First-principles data

When an O atom (bonded to 2 Si at 1.64 to 1.65 Å with an angle of 128°; 3.3 Å from the defect's centre; 0.9 Å into the amorphous SiO2 from the interface) at a Si dangling bond (backed by three Si, a centre of the Pb family) (charge +1; 1.1 Å into the Si from the interface) in a stack of SiO₂ on (110) silicon is calculated with HSE06 ΔSCF (remark: atoms' shifts narrowly missed their lab check; one small model of the interface), the core-level O 1s binding-energy shift (relative to the same atom without the defect) is 0.47 eV. When the aqueous oxidation of the Ge-Ge bond of Ge(GeH3)(OH)2-GeH3 (a cluster model of germanium) by peracetic acid with HF (extra explicit H2O: 3, etchant: 1 M and preassociated, oxidation: multistep) is calculated with LC-ωPBE-D3(BJ)/SMD//B3LYP-D4 (remark: this method missed its lab check; B3LYP-D4 and ωB97M-V disagree, so the saddle may be misplaced; ωB97M-V's barriers for Ge and SiGe are far above those from measured etch rates), the Gibbs energy barrier at 25 °C (largest rise from the reactants or any minimum reached first) is 117.5 kJ/mol and the log10 of the Eyring rate per bond in s⁻¹ (25 °C, 1 mol/L of preassociated etchant) is -7.8. We ran r2SCAN meta-GGA on the point defect Fᵢ in t-hafnium dioxide and found that its distance from the F atom to its nearest neighbour, Hf (charge +3) is 2.01 Å. When the reaction Al(CH3CH(CH2)CH3)2Cl* → Al(CH3CH(CH2)CH3)2* + Cl* on Al-terminated RuAl(100) is calculated with r²SCAN+rVV10//rev-vdW-DF2 (remark: this method puts whole depositions too far uphill), the reaction energy (each species adsorbed separately) is 0.61 eV. We ran r2SCAN meta-GGA on a Zn atom (bonded to 5 O; 3.52 Å from the defect) at interstitial H (charge +1; as a hydroxyl; nearest metals Zn at 2.4 Å, In at 2.5 Å, Ga at 2.5 Å, Ga at 2.5 Å and Zn at 2.6 Å) in amorphous In-Ga-Zn-O (In:Ga:Zn = 2:1:2) (remark: such values missed their lab check; a learned potential made the glass) and found that its quadrupole coupling C_Q of ⁶⁷Zn is -18.9 MHz and its field-gradient asymmetry η is 0.29. When w-Al₀.₆₇Sc₀.₃₃N with 12.5% Ti and 4.17% compensating vacancies on the cation sublattice (no applied stress, one SQS realization with cell contents Al₂₄Sc₁₆Ti₆N₄₈, uniformly poled (one domain)) is calculated with HSE06 hybrid DFT (remark: not checked against measurements), the piezoelectric constant e33 is 3.56 C/m², the piezoelectric constant e31 is -0.62 C/m², the piezoelectric constant e15 is -0.09 C/m² and the piezoelectric constant e31,f of a clamped film is -4.00 C/m². We ran HSE06-D3(BJ)//r²SCAN+rVV10 on methoxytrimethylsilane adsorbed on amorphous Si3N4 with 4.3 NH2 and 4.3 NH per nm² (1.16 nm² cell) (remark: not checked against measurements; one patch of a glass that a learned potential made; the slab has a lower form) and found that its molecular adsorption energy (negative if bound) is -0.78 eV. We ran HSE06 on r²SCAN+rVV10 geometries on polar orthorhombic Hf₀.₅Zr₀.₅O₂ (space group 29) with cation-site Sm at 18.8% and compensating O vacancies on 4.69% of the O sublattice (zero external stress, random alloy modelled by one Hf₁₃Zr₁₃Sm₆O₆₁ SQS) (remark: not checked against measurements; the polar phase is strongly distorted; a more distorted form of the stress-free polar phase is lower; 4f levels left out) and found that its computed band gap (counting any defect levels) is 5.29 eV.